Simulation summary

Formula & Symmetry & Method & Volume [Å^3/atom] \\
\hline
titanium tantalum tungsten nitride TiTaWN$_{3}$ & Pm & rev-vdW-DF2 & 10 \\